| Compound | Symmetry | Case | Theory | Remark | Result |
|---|---|---|---|---|---|
| Ag₆Al₆MoTi₂W | Fmmm | -1.2% strain applied along the [010] axis | PBEsol | - | density of states N(E) averaged over approximately EF ± 0.4 eV 0.710 states/eV per atom; energy relative to the unstrained structure 1.041 meV/atom; uniaxial normal stress (compression negative) -1.574 GPa |
| VCuCd2 | P4/mmm | - | PBEsol | not the ground state | elastic stiffness coefficient c12 77.44 GPa; elastic stiffness coefficient c13 85.09 GPa; elastic stiffness coefficient c33 114.5 GPa; elastic stiffness coefficient c44 70.04 GPa; max. atomic spin moment ms 1.752 μB; νH 0.315 |
| CrAg5P | P4/mmm | - | OFR2 | not the ground state; doubtful: it includes the strain energy of another functional's geometry | formation energy per atom 0.26 eV atom⁻¹ |
| Ir₇Pb₆Y₄ | Im3̄m | - | PBEsol | - | volume 20.1 Å3/atom |
| AlCaGaPt₂ | P4/nmm | - | MS-B86bl | - | formation energy per atom -0.97 eV atom⁻¹ |
| C₄FeO₄ | Ibam | +1% strain applied along the [100] axis | r2SCAN+rVV10 | - | maximum first-shell bond length around oxygen 1.152 angstrom; ⟨ε⊥⟩ -0.149 % |
| S₄Sc₃ | I4̄3d | - | MACE-MPA-0 (machine-learned potential) | - | GH 24.60 GPa; Young's modulus E in the Hill approximation 67.23 GPa; elastic stiffness coefficient c11 148.1 GPa; elastic stiffness coefficient c12 51.79 GPa; elastic stiffness coefficient c44 15.14 GPa; νH 0.366 |
| ordered Zr₀.₅Ti₁.₅B | P1̄ | - | r2SCAN | - | formation energy per atom -0.54 eV atom⁻¹ |
| AsCu₃S₃Se | Cm | under biaxial strain of -1.5% in the (010) plane | MS-PBEl | - | density of states N(E) averaged over approximately EF ± 0.2 eV 0.100 states/eV per atom |
| Bi₂Ge₂O₇ | C2/m | - | MACE-MPA-0 (machine-learned potential) | - | lowest zone-centre optic mode frequency (negative when imaginary) 56.71 cm^-1 |
| Al₂CoCu₆Rh₃ | Cm | - | SevenNet-0 (machine-learned potential) | - | volume 12.8 Å3/atom |
| S₇TeW₃Zr | P3m1 | under biaxial strain of -1.6% in the (0001) plane | r2SCAN+D3(BJ) | - | out-of-plane strain ε⊥ for the (0001) orientation 0.562 % |
| CrCu₂Se₄Sn | I4̄2m | - | PBEsol | - | volume 22.8 Å3/atom |
| AlHf2NbO8 | I-4m2 | -2.4% biaxial strain in the (001) plane | HLE17 | - | onset energy of strong light absorption (abs. coeff. 10/μm) 4.157 eV; 589 nm reflectivity 13.30 %; refractive index at a wavelength of 589 nm 2.148; optical extinction coefficient at a wavelength of 589 nm 0.000; refractive index at a wavelength of 193 nm 2.541; optical extinction coefficient at a wavelength of 193 nm 0.996 |
| ZrRh4Ga3 | R-3m | -2% biaxial strain in the (0001) plane | r2SCAN | - | cell length a 4.271 angstrom; lattice constant c 21.76 angstrom; density 10.32 g cm⁻³; mean NN distance 2.583 angstrom; shortest bond length from Zr to its first coordination sphere 2.696 angstrom; maximum first-shell bond length around zirconium 3.063 angstrom |
| Al₃Au₅ | Cmmm | - | PBEsol | - | volume 16.2 Å3/atom |
| tin disulfide (SnS₂) | - | sheet | r2SCAN | - | ionization energy 7.12 eV |
| P₂PbPd₇ | I4/mmm | under biaxial strain of +2.4% in the (001) plane, other dimensions fixed | rSCAN | - | calculated electronic band gap 0.00 eV |
| HfSiO4 | I41/amd | -0.5% uniaxial strain along [001] | PBEsol | doubtful | electron band mass 3.01 mₑ |
| Cu2ZnGeS2Se2 | C2 | - | MACE-MPA-0 (machine-learned potential) | - | volume 20.8 Å3/atom |
| FeCo4Pt6Cu | Pmm2 | - | EAM (force field) | - | GH 62.41 GPa; Young's modulus E in the Hill approximation 171.4 GPa; νH 0.373; longitudinal acoustic velocity (polycrystalline average) 4.331 km/s; aggregate shear-wave velocity VS 1.949 km/s; θD from the mean sound velocity 279.4 K |
| NbS₆Sn₂ | C2/m | +1.5% strain applied along the [001] axis | r2SCAN+D3(BJ) | - | volume 22.4 Å3/atom |
| Hf2Zr6ON | P4/mmm | P4/mmm order with 33% unlike pairs | PBEsol | - | calculated electronic band gap 0.00 eV |
| LiLuO₂ | I4₁/amd | - | r2SCANh | - | calculated electronic band gap 5.56 eV |
| Pb₄S₃Se₂Sn | I4/mmm | - | r2SCAN | - | cell length a 4.269 angstrom; lattice constant c 30.13 angstrom; density 7.268 g cm⁻³; mean NN distance 2.961 angstrom; shortest bond length from Pb to its first coordination sphere 2.934 angstrom; maximum first-shell bond length around lead 3.115 angstrom |
| C₂₆H₁₂Se₈ | P1̄ | - | rVV10 | - | hole effective mass mh* harmonically averaged over directions 1.890 mₑ; GH 5.45 GPa; Young's modulus E in the Hill approximation 14.54 GPa; νH 0.335 |
| boron monoselenide (BSe) | R3̄m | at a pressure of 3 GPa | r2SCAN+D3(BJ) | - | hole effective mass mh* harmonically averaged over directions 0.454 mₑ |
| Co₂Pd₅Sn | I4/mmm | - | MACE-MPA-0 (machine-learned potential) | - | bulk modulus B0 154 GPa |
| AlGaInN₃ | I4mm | - | r2SCAN | - | electron band mass 0.50 mₑ |
| cesium iodate (CsIO₃) | R3m | under biaxial strain of -2.4% in the (0001) plane | r2SCAN | doubtful: two programs disagree under PBEsol | electron band mass 0.56 mₑ |
| ordered Ge₀.₇₅Si₀.₂₅ | P2₁/m | under biaxial strain of +1% in the (001) plane | r2SCAN | - | maximum first-shell bond length around silicon 2.441 angstrom; out-of-plane strain ε⊥ for the (001) orientation -0.371 % |
| IrLa₈RuZn₆ | Cmmm | at a pressure of 2 GPa | OFR2 | - | calculated electronic band gap 0.00 eV |